Simulation summary

Task: estimate the DFT (r2SCAN) result for interstitial Nb in amorphous TiSi (largest-void insertion with ionic relaxation, mean of the per-site values) (remark: a learned potential made the glass).
Answer: Bader charge of Nb (at the easiest hop's saddle) 0.51 e, Bader volume of Nb (at the easiest hop's saddle) 16.5 Å³, magnetic moment of Nb (at the easiest hop's saddle) 0 μB and distance from Nb to its nearest atom (at the easiest hop's saddle) 2.50 Å

Q: What does DFT (r2SCAN) give for V_O near the HfO2/GaAs(001) interface (Ga-terminated GaAs) (1.1 Å into the amorphous HfO2 from interface 2, the lower cation-terminated (001) face of GaAs against HfO2, at a site bonded to 1 Ga + 2 Hf) (remark: one site in one model; a metastable level in HSE06; the same calculation in HSE06 missed its lab check)?
A: The transition level above valence band of GaAs (+1/0) is 0.02 eV.

Task: estimate the DFT (r2SCAN) result for an O atom (bonded to 3 In and 1 Ga; 3.36 Å from the defect) at an O vacancy holding one H (charge -1; as H on metal; the missing O was bonded to 2 In and 1 Ga; nearest metals Ga at 1.6 Å, In at 1.6 Å, In at 2.8 Å, Ga at 3.2 Å and Zn at 3.5 Å) in amorphous mixed oxide of indium, gallium and zinc in the atomic proportions 2:1:2 (remark: not checked against measurements; a learned potential made the glass; it may ionize in a larger cell; metals trap two of the electrons, and in HSE06 such forms are almost never as stable as charge +1; without the cell's charged background, about 0.2 eV higher per unit of positive charge; with the core hole its sign may differ).
Answer: initial-state O 1s binding-energy shift (relative to its element's mean in the defect-free film) -0.30 eV and initial-state O 1s binding-energy shift (relative to the same atom without the defect) -0.17 eV

Q: What does optB88-vdW//rev-vdW-DF2 give for the reaction Zr(CH3)2Cp2* → Zr(cyclo[CCHCHCHCH])(CH3)2(Cp)* + H* on Al-terminated D023-ZrAl3(110) (remark: the same calculation in rev-vdW-DF2 missed its lab check)?
A: The activation barrier from the adsorbed reactant is 0.80 eV and the energy of the transition state relative to the gas-phase reactant is -0.03 eV.

Task: estimate the PBEsol ΔSCF on r2SCAN+rVV10 geometries result for a Zr atom (in C4H12N2Zr; bonded to 2 N, and to 3 O of the surface) of the adsorbed product of the step O-H* + O-Zr(NMe2)3* → (O)2Zr(NMe2)2* + HNMe2 (earlier: Zr(NMe2)4 binds at O-H and loses NMe2 as HNMe2) on amorphous InGaZnO4 with 6.9 OH per nm² (coverage 0.86 per nm²) (remark: not checked against measurements; one small patch, and a learned potential made the glass; the surface is metastable, as it has a lower form; the product may have lower forms; less sure for a transition metal in a compound).
Answer: core-level Zr 3d5/2 binding-energy shift (relative to Zr bonded to 4 N in gaseous Zr(NMe2)4) 0.07 eV

Task: estimate the r2SCAN molecular dynamics result for one impact of a neutral 15 eV Ar atom on single-layer WS2 nanosheet (polar angle 0°, aim offset 0.1 Å from the middle of the largest open gap between the top atoms, incoming line 1.73 Å from S (top) and 1.87 Å from S (top), 0 K substrate, at the moment the projectile feels the largest force) (remark: one trajectory, not a mean).
Answer: force on the projectile 12.5 eV/Å, distance from the projectile to the nearest S atom 2.12 Å, depth of the projectile (below the host's highest atom, negative above it) -0.85 Å and kinetic energy of the projectile 4.85 eV

Task: estimate the r2SCAN+rVV10 on rescaled r2SCAN geometries result for one F atom captured by the Al monovacancy in platinum dialuminide [Fm-3m] (remark: not checked against measurements; the lowest interstitial has a host atom off its site, which may take a high barrier to reach; in the undisturbed crystal it would dissolve less, bind to vacancies more strongly and perhaps move faster).
Answer: log10 of the vacancies per host atom needed to trap half of the F (100 °C) -6.1, log10 of the vacancies per host atom needed to trap half of the F (400 °C) -3.4 and log10 of the vacancies per host atom needed to trap half of the F (800 °C) -2.2

Q: What does DFT (PBEsol) give for the band of the Hf-N stretch of NH bonded to Hf and N (mixed with the motion of the slab's own bonds; one mode per cell) at the reacting site after the step O-HfCl3* + Me2NNH2 → O-HfCl2(NHNMe2)* + HCl (earlier: HfCl4 binds at O-H and loses Cl as HCl) on α-cristobalite SiO2(101) with 4.9 single silanols per nm² (1.6 nm² cell) (remark: such values missed their lab check in r2SCAN+rVV10; the product may have lower forms; less sure, as it couples to atoms that were held)?
A: The harmonic wavenumber is 650 cm-1.

Task: estimate the rev-vdW-DF2 result for the reaction H2* + Cl* → HCl* + H* on Ni/Si-terminated NiSi(010) (axes b < a < c).
Answer: H-H distance in the transition state (breaking bond) 1.16 Å, H-Cl distance in the transition state (forming bond) 1.44 Å, magnitude of the transition state's imaginary frequency (rigid slab) 131 cm-1, net Bader charge on the adsorbate in the transition state -0.66 e and zero-point correction to the forward barrier -0.05 eV

Task: estimate the HSE06-D3(BJ)//r2SCAN+rVV10 result for the etch step (*Ge)SiHF2 → *GeF + SiHF(g) (SiHF leaving) on Ge(111), with one H on each top Ge atom (1.25 nm² cell) (remark: its k-points omit Γ, so the gap may be too wide).
Answer: calculated gap of the thin slab with its surface states (before the step) 1.82 eV, highest occupied level of the slab (before the step, relative to vacuum) -5.10 eV, lowest unoccupied level of the slab (before the step, relative to vacuum) -3.28 eV, calculated gap of the thin slab with its surface states (after the step, with any gaseous product gone) 1.81 eV, highest occupied level of the slab (after the step, with any gaseous product gone, relative to vacuum) -5.17 eV and lowest unoccupied level of the slab (after the step, with any gaseous product gone, relative to vacuum) -3.36 eV

Q: What does DFT (r2SCAN) give for V segregant at the N-terminated Cu(111)/TiN(111) coincidence interface (energetically preferred site, 0.66 nm² of interface per solute atom, 4:3 surface cells matched at 30°, mismatch strain of -2.4% and -2.4% taken up by TiN) (remark: an idealized interface, with no sites tried inside the TiN; the two sides sheared, so it depends on the coverage)?
A: The shortest V-N distance from the solute is 1.88 Å, the shortest V-Cu distance from the solute is 2.53 Å, the Bader charge of the V solute is 1.49 e, the Hirshfeld magnetic moment of the V solute is 0.85 μB and the Voronoi volume of the V solute is 10.5 Å³.

Q: What does DFT (r2SCAN) give for vanadium disilicide [P6222] (C40-type, sheared along [01-10] on the (0001) plane, remaining stresses relaxed to zero)?
A: The true shear stress (at 1.4% shear strain) is 2.05 GPa, the true shear stress (at 3.5% shear strain) is 5.10 GPa, the true shear stress (at 7% shear strain) is 10.1 GPa, the true shear stress (at 10.5% shear strain) is 14.9 GPa, the true shear stress (at 14% shear strain) is 19.3 GPa and the true shear stress (at 17.5% shear strain) is 22.7 GPa.

Q: What does RPBE on r2SCAN geometries give for Os_{i} migration in vanadium mononitride [P-6m2] (remark: not checked against measurements)?
A: The migration barrier (within the (001) plane) is 1.34 eV, the migration barrier (in all three dimensions) is 1.37 eV, the solution energy at the highest saddle (against bulk Os) is 13.68 eV, the energy of the true interstitial above the lowest form, where it takes a host atom's site is 1.14 eV and the migration barrier as a true interstitial, never resting on a host atom's site is 0.50 eV.

Q: What does HSE06-D3(BJ)//r2SCAN+rVV10 give for the reaction Zr* + 4 F* + 2 NH3(g) → ZrF2(NH2)2(g) + 2 HF(g) at the added Zr atom (originally bonded to 6 F) on β-ZrF4(100) with one added ZrF4 unit (1.54 nm² cell) (remark: r2SCAN+rVV10 missed its lab check on which materials etch)?
A: The overall reaction energy per atom removed is 4.02 eV.

Q: What does DFT (r2SCAN) give for an H atom (neighbours Zn at 1.68 Å (which has 3 O), Zn at 1.68 Å (3 O); nearest O at 2.83 and 2.91 Å) at an O vacancy holding one H (charge 0; as H on metal; the missing O was bonded to 4 Zn; nearest metals Zn at 2.0 Å, Zn at 2.0 Å, Zn at 2.1 Å, Zn at 2.3 Å and Zn at 3.5 Å) in amorphous GaZnO_x (Ga/Zn = 1/5) (remark: not checked against measurements; a learned potential made the glass; it may ionize in a larger cell; this form is never the stable one in HSE06)?
A: The isotropic ¹H hyperfine coupling is 68.6 MHz, the principal ¹H hyperfine value (smallest in size) is 64.8 MHz, the principal ¹H hyperfine value (middle in size) is 65.6 MHz and the principal ¹H hyperfine value (largest in size) is 75.5 MHz.

Q: What does DD-RSH-CAM give for substitutional Fe in diamond cubic elemental silicon [Fd-3m] (remark: this method missed its lab check)?
A: The highest stable charge is 1 e.

Task: estimate the RPBE result for perfect-lattice fcc Cu (minimal cell that admits no slip, under tension along the (551) plane normal at 0 K, no transverse strain or shear, positive stress means tension).
Answer: normal stress (at 18% strain) 15.5 GPa, normal stress (at 21% strain) 16.1 GPa, normal stress (at 24% strain) 16.5 GPa, normal stress (at 27% strain) 16.6 GPa, normal stress (at 30% strain) 16.6 GPa and normal stress (at 30.75% strain) 16.6 GPa

Task: estimate the LAK on r2SCAN geometries result for an O atom (bonded to 3 In; 2.73 Å from the defect) at an O vacancy (charge +2; the missing O was bonded to 3 In and 1 Zn; nearest metals Zn at 2.0 Å, In at 2.4 Å, In at 2.5 Å, In at 2.6 Å and In at 3.3 Å) in amorphous InZnO_x (In/Zn = 2/1) (remark: such values missed their lab check; a learned potential made the glass).
Answer: quadrupole coupling C_Q of ¹⁷O -4.62 MHz

Q: What does r2SCAN+rVV10 give for a surface W atom (bonded to 10 W, and to N of the adsorbate; 0.1 Å above the adsorbate-free surface's top heavy atom; one of 2 alike) beside the adsorbed product of the step SiH3(NiPr2) → SiH3* + NiPr2* on clean W(110) (θ = 0.88 nm⁻²) (remark: the product may have lower forms)?
A: The shortest bond length W-W is 2.68 Å, the longest bond length W-W is 3.20 Å and the bond length W-N (to the adsorbate) is 2.24 Å.

Q: What does TASK on r2SCAN+rVV10 geometries give for the short-circuited W(110)/Pca2_1-HfO2(001)/W(110) heterostructure (8 cation planes thick, bcc W strained to fit the film, abrupt single-domain model, polarization counted from cubic fluorite, with 1/2 O removed and 1/2 N added for each outermost cation at its top interface, polarized away from the top interface) (remark: not checked against measurements)?
A: The out-of-plane electric field in the film (negative if it opposes the polarization) is 3.3 MV/cm.

Task: estimate the DD-PBE0 on HSE06 geometries result for Hf-site Sr complexed with Hf-site Sr in o-hafnium dioxide [Pca21] (charge -1, spin 1/2, about C1 symmetry, nucleus: Hf with 7 O at 2.02 to 2.29 Å, 3.99 Å from the atom with the most spin) (remark: the electron may be partly the host's own).
Answer: net spin on the atom (in its Voronoi cell) 0.011 electrons

Task: estimate the PBEsol on r2SCAN geometries result for amorphous Cu50Ta50 with one Cu atom replaced by Li (arithmetic mean over sites) (remark: not checked against measurements; a learned potential made the glass; only 2 sites gave a value).
Answer: substitution energy (against bulk Li and bulk Cu) 0.64 eV

Task: estimate the r2SCAN ΔSCF on r2SCAN+rVV10 geometries result for a C atom (bonded to 3 H and Si; one of 2 alike) of intact adsorbed SiMe2Cl2 on Ir(111)-(2×2) with 0.25 ML of O in fcc sites (θ = 0.98 nm⁻²) (remark: not checked against measurements; at best metastable, as a reacted form is lower).
Answer: core-level C 1s binding-energy shift (relative to C bonded to 3 H and Si in gaseous SiMe2Cl2, after adding the adsorbate-free surface's work function) -0.76 eV, initial-state part of the C 1s shift (relative to C bonded to 3 H and Si in gaseous SiMe2Cl2, after adding the adsorbate-free surface's work function) 0.77 eV and final-state (screening) part of the C 1s shift (relative to C bonded to 3 H and Si in gaseous SiMe2Cl2, after adding the adsorbate-free surface's work function) -1.53 eV

Q: What does rev-vdW-DF2 give for the reaction HfHCp(NH)* → HfCp(NH)* + H* on Hf/N-terminated HfN(100) (remark: this method puts whole depositions too far uphill)?
A: The reaction energy (each species adsorbed separately) is 0.77 eV.

Q: What does r2SCAN+rVV10 with HSE06 band edges give for Re on As's site in monoclinic As2Se3 [P21/c] (on the 4e site with 3 Se neighbours at a mean 2.43 Å) (remark: a lower state may be missing)?
A: The zero phonon line (hole capture at charge -1) is 1.26 eV, the relaxation energy (hole capture at charge -1) is 0.36 eV, the mean phonon energy (hole capture at charge -1) is 18 meV, the lower bound on the Huang Rhys factor (hole capture at charge -1) is 20.2, the classical barrier to nonradiative capture (hole capture at charge -1) is 0.56 eV and the emission width at 300 K (hole capture at charge -1) is 0.33 eV.

Task: estimate the PBEsol ΔSCF on r2SCAN+rVV10 geometries result for a surface F atom (bonded to Si, and to Hf of the adsorbate; level with the adsorbate-free surface's top heavy atom) beside intact adsorbed HfBr4 on β-Si3N4(0001) carrying 6.0 F nm⁻² and 6.0 NH nm⁻² (θ = 0.67 nm⁻²) (remark: its lab check passed, but had no case like this).
Answer: core-level F 1s binding energy (from the vacuum level of the adsorbate-free surface, calibrated to one measured line) 692.16 eV

Q: What does harmonic transition-state theory on RPBE//rev-vdW-DF2 give for the reaction Mo((CH3)3CN)2(N(CH3)2)2* → Mo((CH3)3CN)2(CH3NCH2)(N(CH3)2)* + H* on Mo(110) precovered with 14.3 Zn per nm² (periodic surface cell of 1.75 square nanometres) (remark: may be too fast, as any rise to the separated fragments isn't counted)?
A: The log10 of the reaction probability per collision from the gas (300 °C) is -32.6.

Q: What does LAK on r2SCAN geometries give for a Zn atom (bonded to 4 O; 3.66 Å from the defect) at an O vacancy holding one H (charge +1; as H on metal; the missing O was bonded to 3 In and 1 Zn; nearest metals Zn at 2.0 Å, In at 2.3 Å, In at 2.4 Å, In at 2.8 Å and In at 2.8 Å) in amorphous In-Ga-Zn oxide (In:Ga:Zn = 5:1:6) (remark: such values missed their lab check; a learned potential made the glass; the sign means little, as η is near 1)?
A: The quadrupole coupling C_Q of ⁶⁷Zn is -17.6 MHz.

Task: estimate the r2SCAN on HSE06 geometries result for Al-site Ir in 2H-aluminium nitride (charge +1, spin 1/2, about C1 symmetry, nucleus: Al with 4 N at 1.87 to 1.92 Å, 3.17 Å from the atom with the most spin) (remark: the isotropic part lacks core polarization).
Answer: isotropic ²⁷Al hyperfine coupling a 21.4 MHz and axial ²⁷Al hyperfine coupling b (A∥ = a + 2b) 1.33 MHz

Task: estimate the ωB97M-V/SMD//B3LYP-D4 result for the aqueous cleavage of the Ge-Si bond of Ge(OH)-Si at a corner of a ten-atom cage cut from silicon and capped with H, as on a (111) face, with Si elsewhere (a cluster model of SiGe) by HF2⁻ (3 additional explicit water molecules, 1 M etchant, direct pathway without adduct formation) (remark: this method missed its lab check; the change with temperature is unreliable; a lower path may exist; ωB97M-V's barriers for Ge and SiGe are far above those from measured etch rates).
Answer: Gibbs energy barrier at 80 °C (largest rise from the reactants or any minimum reached first) 155.0 kJ/mol and log10 of the Eyring rate per bond in s⁻¹ (80 °C, 1 mol/L of etchant) -10.1

Q: What does ωB97M-V/C-PCM//B3LYP-D4 give for the wet-etch step in which aqueous H2O2 breaks the In-O bond of the In2O3 cluster model InCl2(H2O)-OIn(OH)2(H2O) while keeping its own O-O bond (microsolvated by 3 extra waters, 1 mol/L etchant, metal binds the entering ligand first) (remark: this method missed its lab check; the change with temperature is unreliable; the metal has fewer neighbors than in many solids, so may react far more easily than its film; the metal may hold too few waters; ωB97M-V's barriers on metals are below measured ones; forms with a further bridge, which can be much lower, were left out)?
A: The log10 of the Eyring rate per bond in s⁻¹ (80 °C, 1 mol/L of etchant) is 6.4.

Q: What does rev-vdW-DF2 give for an ordered monolayer of the carboxylic acid C5H10O2 (R-COOH → RCOO* + ½ H2, R = butyl) on bare CoSi2(111), ending in a Si-Co-Si trilayer (areal density 4.1 nm⁻², 2-molecule supercell) (remark: this kind of calculation missed its lab check)?
A: The monolayer thickness (from the uncoated surface's top atom to the molecules', not counting H) is 6.1 Å.